First-principles data

| Formula | Symmetry | Case | Method | Remark | Result |
|---|---|---|---|---|---|
| Ga₃AsSe₃ | R3m, #160 | temperature: 300 | r²SCAN+rVV10 | - | phonon thermal conductivity along the c axis at 300 K from r2SCAN Boltzmann transport calculations 10.66 W/m-K |
| Sr₂PaP₃ | C2/m, #12 | - | r2SCAN | without LO-TO splitting | highest Γ-point phonon frequency 310 cm^-1 |
| AgInGa2As2S2 | Pmc21 | - | HSE06 | - | magnetic moment 0.0 μB/atom |
| KCr₇O₁₂ | R-3, #148 | - | r2SCAN | - | volumetric mass density 5.06 g/cc; formation energy with respect to competing phases 183 meV per atom; E_coh 5.15 eV/atom; DOS(E_F) 0.25 per eV per atom |
| Li₂VF₆ | R-3, #148 | - | r²SCAN+U+rVV10 | - | enthalpy of formation -3.1 eV/atom |
| Ca₅Ge₄Te₉ | P-3m1, #164 | - | r²SCANh, of the electrons alone, at long wavelengths | - | optical anisotropy Δn 0.446; RI 3.254 |
| TlCuO | I-4m2 | temperature: 900, bands: hse06, carriers: electrons, doping: 19 | perturbation theory (r²SCAN+U) | - | high-frequency dielectric constant ε_∞ used in the AMSET calculation 7.4 |
| RbK₄Ba | P-3m1, #164 | - | r2SCAN | - | resistivity–mean free path product 27.0 10⁻¹⁶ Ω m²; minimum ρλ over the transport axes 25.4 10⁻¹⁶ Ω m²; resistivity scaling figure of merit ρ_0 × λ (worst axis) 31.0 10⁻¹⁶ Ω m²; net transport spin polarization along the majority-spin direction 0.00 % |
| K₂NiF₅ | Pnma, #62 | - | r²SCAN+U | - | K_0 43 GPa |
| Sr₄Re₆O₁₉ | P-3m1, #164 | - | r2SCAN | the magnetic order is undecided | magnetic moment 0.3 μB/atom |
| Cs₂HgSnTe₄ | C2/c, #15 | - | r²SCAN+rVV10 | - | volumetric mass density 5.32 g/cc; formation energy with respect to competing phases 16 meV per atom; E_coh 2.69 eV/atom |
| tetragonal BiOI | P4/nmm | - | r2SCAN | - | K_0 26 GPa |
| GaWN₃ | Cc, #9 | - | r²SCANh | - | computed direct band gap 3.01 eV; computed E_gap with SO coupling 2.84 eV; volumetric mass density 5.96 g/cc; formation energy with respect to competing phases 233 meV per atom |
| InPF₆ | Pa-3, #205 | - | r²SCAN+rVV10 | - | computed E_g 5.3 eV |
| Cs₃Ag(0001) | P-6m2, #187 | - | r2SCAN | - | surface energy σ 0.1 J/m^2 |
| Y₂Ir₃Ge₅ | Ibam, #72 | - | Meep, on r²SCAN | - | contrast for dense lines and spaces on the mask 95.9 %; two-pitch best-focus delta of the mask 5.5 nm |
| Ca4TlPb3 | Im-3m | - | r²SCAN, from the optical spectrum | - | conduction-electron plasma energy 6.37 eV |
| TiTaRe₂ | Fm-3m, #225 | - | Meep, on r²SCAN | - | wire grid polariser extinction ratio (ER) at 365 nm 56.9 dB; wire-grid pass-axis transmission (365 nm) 57 % |
| AlSnO₂(BO₃) | Cmc2₁, #36 | - | r2SCAN | - | volumetric mass density 4.84 g/cc; formation energy with respect to competing phases 203 meV per atom; E_coh 5.72 eV/atom |
| KNaPtTe | Pmmn, #59 | - | r2SCAN | - | magnetic moment 0.0 μB/atom |
| PdBi2 | I4/mmm | (001) surface | r²SCAN+rVV10 | - | surface energy σ 0.4 J/m^2 |
| Ru₄ZnSi₃ | Im-3m, #229 | - | r2SCAN | - | magnetic moment 0.0 μB/atom |
| PrBiHf2O7 | Ima2 | - | r2SCAN | - | mean atomic volume 14 Å3/atom |
| CsAgSiTe₃ | P2₁3, #198 | temperature: 300 | Boltzmann equation in r²SCAN+rVV10 | - | average κ_L at 300 K (BTE, r2SCAN) 0.20 W/m-K; 300 K lattice thermal conductivity (LTC) in the lowest-κ direction from r2SCAN Boltzmann transport calculations 0.20 W/m-K; highest-to-lowest directional ratio of lattice thermal conductivity κ_l at 300 K obtained by solving the BTE with r2SCAN force constants 1.00; mean phonon Γ/ω (r2SCAN+vdW, 300 K) 4.7 %; proportion of κ_lat due to interband phonon tunnelling at 300 K (r2SCAN with vdW interactions) 60 % |
| ZnB2O4 | I-4 | temperature: 300, mass of: Zn, mass: 10.8 | Boltzmann equation in r²SCAN, with Zn's mass set to 10.8 | - | Tr(κ_ph)/3 at T = 300 K from the phonon Boltzmann equation at the r2SCAN level, with one atomic species assigned a different mass 56.25 W/m-K; r2SCAN Boltzmann-transport lattice thermal conductivity κ_l along the best-conducting direction at 300 K after mass substitution on one element 56.44 W/m-K; minimum over directions of the lattice thermal conductivity κ_l at 300 K from r2SCAN Boltzmann transport with mass substitution on one element 55.86 W/m-K; r2SCAN-BTE phonon thermal conductivity anisotropy factor (highest/lowest direction) at 300 K after changing the atomic mass of one element 1.01; orientationally averaged lattice thermal conductivity κ_l at 300 K with monoisotopic elements and mass substitution on one species (Peierls–Boltzmann equation, r2SCAN) 57.30 W/m-K; average frequency-normalised phonon broadening at 300 K from Boltzmann transport in r2SCAN with a modified mass for one element 0.58 % |
| NaYB₈ | Cmmm, #65 | spin-orbit: if heavy | r2SCAN | - | r2SCAN square-wire resistivity ρ (w = 8 nm, T = 300 K, any SOC correction included) 40.9 μΩ cm |
| In2Te | P-3m1 | spin-orbit: if heavy | Eliashberg theory (on r²SCAN's linear response, with PBEsol's spin-orbit correction) | - | intrinsic coherence length ξ_0 (r²SCAN, SOC-corrected where applicable) 819 nm; λ⟨ω²⟩ (r2SCAN, with any SOC correction) 41 meV² |
| GaAlO3 | R-3 | temperature: 300 | Boltzmann equation in PET-MAD, on a structure that the potential relaxed and DFT didn't | - | mean LTC at 300 K (phonon Boltzmann equation, machine-learned force field) 15.00 W/m-K; largest eigenvalue of the κ_l tensor at 300 K (MLIP + BTE) 16.64 W/m-K; κ_L along the lowest-κ direction at 300 K (MLIP, BTE) 14.18 W/m-K; lattice thermal conductivity anisotropy ratio κ_max/κ_min at 300 K (BTE, machine-learned potential) 1.17; MLIP-BTE average κ_lat at 300 K with no isotope scattering 15.11 W/m-K; MLIP-predicted mean relative line width of the phonon modes at 300 K from the Peierls-Boltzmann equation 1.34 % |
| Y₃Sb₅O₁₂(211) | I-43m, #217 | - | r2SCAN | - | surface energy σ 0.9 J/m^2 |
| PtAl₄ | C2/m, #12 | - | r2SCAN | - | mean atomic volume 17 Å3/atom |
| Ca2Cu3O4Cl2 | I4/mmm | - | r²SCAN+U | the magnetic order is undecided | magnetic moment 0.1 μB/atom |
| GeSi₂As₃ | Cm, #8 | - | r²SCAN+rVV10 | - | mean atomic volume 23 Å3/atom |